First-principles data

| Crystal | Space group | Theory | Mean atomic volume [Å³ per atom] |
|---|---|---|---|
| cubic GaCu4Mg | F-43m | r²SCAN | 13.4 |
| Nb4Mn2Si5 | Ibam | r²SCAN | 14.5 |
| orthorhombic Zn3Y2 | Fdd2 | r²SCAN | 21.1 |
| Hf3Cu2In3 | P-62m | r²SCAN | 19.1 |
| hexagonal AuPdMg | P6_3/mmc | r²SCAN | 16.4 |
| orthorhombic V5Si | Cmmm | r²SCAN | 13.1 |
| triclinic CsH3P2O6 | P-1 | r²SCAN | 14.3 |
| hexagonal InPtHf | P-62m | r²SCAN | 19.2 |
| orthorhombic Pd2TmGe | Pnma | r²SCAN | 17.7 |
| orthorhombic ZnAu3Th2 | Imm2 | r²SCAN | 22.3 |
| orthorhombic VPb3Cl8 | C222 | r2SCAN+U+rVV10 | 31.4 |
| NbVAl | Pnma | r²SCAN | 15.9 |
| cubic Cu4PdMg | F-43m | r²SCAN | 13.2 |
| trigonal Y2Rb2TeS3 | P3m1 | r2SCAN+rVV10 | 29.1 |
| Ba3In2Si3 | Cmcm | r²SCAN | 30.3 |
| rhombohedral Y8Si3PTe3 | R-3m | r2SCAN+rVV10 | 28.0 |